Simulation summary

triclinic WCu3 (space group P-1) / DFT-r2SCAN / energy of formation: 0.1 eV/atom
trigonal NbFe2C2 (space group P-3m1) / DFT-r2SCAN / largest atomic moment: 1.98 μB / magnetisation: 0.00 T / size of the spin polarisation at Fermi level: 0.00 % / lead of parallel spins over the best other order: -43 meV per magnetic atom
ZrTaOs2 (space group Pm-3m) / DFT-r2SCAN / bulk modulus: 252 GPa
La3AgO5 (space group Pnma) / DFT-r2SCAN / energy of formation: -3.1 eV/atom
PtIn2Se5 (space group I-4m2) / r2SCAN+rVV10 / net moment: 0.0 μB/atom
tetragonal ZrCo3Rh4 (space group P4/mmm) / DFT-r2SCAN / volume: 14 Å³/atom
(0001) rhombohedral Sr2As surface (space group R-3m) / r2SCAN+rVV10 / work function: 2.9 eV
(001) tetragonal Fe5B2P surface (space group I4/mcm) / DFT-r2SCAN / surface energy: 1.8 J/m2
orthorhombic Lu3O4 (space group Pnma) / DFT-r2SCAN / net moment: 0.0 μB/atom
orthorhombic KMn2H5 (space group Cmmm) / DFT-r2SCAN / energy of formation: -0.1 eV/atom
triclinic V2SiSe5 (space group P-1) / r2SCAN+rVV10 / energy of formation: -0.8 eV/atom
BiAl2Se5 (space group P1) / r2SCAN+rVV10 / energy of formation: -0.7 eV/atom
triclinic Y2NbO5 (space group P-1) / DFT-r2SCAN / volume: 13 Å³/atom
(113) tetragonal Mn2Pd4As surface (space group P-4m2) / DFT-r2SCAN / surface energy: 1.2 J/m2
LaAuS (space group C2/m) / r2SCAN+rVV10 / volume: 25 Å³/atom
NbC6 (space group P6/mmm) / DFT-r2SCAN (remark: the magnetic order is undecided) / largest atomic moment: 0.58 μB / magnetisation: 0.16 T / size of the spin polarisation at Fermi level: 29 % / lead of parallel spins over the best other order: 4 meV per magnetic atom
orthorhombic Pt2O3 (space group Ama2) / DFT-r2SCAN / volume: 13 Å³/atom
Sc2Mn3Ni (space group R-3m), (10-17) surface / DFT-r2SCAN / work function: 3.6 eV
MgAlBO4 (space group Pnma) / DFT-r2SCAN / shear modulus: 122 GPa / Young's modulus: 299 GPa
monoclinic La8Fe4Ti4SiAs3N12 (space group Pm) / DFT-r2SCAN / volume: 16 Å³/atom
orthorhombic CoPtGa2O6 (space group Pbcn) / r2SCAN+U / energy of formation: -1.6 eV/atom
tetragonal CaV4CoInSi (space group I4/mmm) / DFT-r2SCAN (remark: the magnetic order is undecided) / largest atomic moment: 0.39 μB / magnetisation: 0.01 T / size of the spin polarisation at Fermi level: 6 % / lead of parallel spins over the best other order: 0.0 meV per magnetic atom
monoclinic NbCo2CdP3 (space group Pm) / r2SCAN+rVV10 / density: 6.93 g/cm³ / energy above competing phases: 58 meV/atom / cohesive energy: 4.67 eV/atom / states at Fermi level: 0.39 per eV per atom
monoclinic V2O5 (space group C2/m) / r2SCAN+U+rVV10 / density: 3.45 g/cm³; vs experiment: V2O5 (rhombic, Pmmn): density = 3.357 g/cm³ (291 K)
TiMoPt2 (space group Pmma) / DFT-r2SCAN / volume: 15 Å³/atom
NaCl-type ThN / DFT-r2SCAN / shear modulus: 91 GPa / Young's modulus: 236 GPa
monoclinic Zn2TiTe4 (space group P2_1/m) / r2SCAN+rVV10 / energy of formation: -0.6 eV/atom
orthorhombic Sr2NiGa5Si (space group Cmcm) / DFT-r2SCAN / volume: 20 Å³/atom
tetragonal Ti4MnAl3 (space group P4/mmm) / DFT-r2SCAN / net moment: 0.0 μB/atom
tetragonal Ni11Ir (space group P4/mmm) / a learned potential, at 300 K with vibrations, on a structure that the potential relaxed and DFT didn't / volume at 300 K with vibrations by a learned potential: 11.15 Å³ per atom
monoclinic Rb4CuPdS4 (space group C2/m) / r2SCAN+rVV10 / density: 4.13 g/cm³ / energy above competing phases: 31 meV/atom / cohesive energy: 3.41 eV/atom
VCr3Ni3 (space group Cm) / DFT-r2SCAN / density: 7.69 g/cm³ / energy above competing phases: 33 meV/atom / cohesive energy: 4.25 eV/atom / states at Fermi level: 0.54 per eV per atom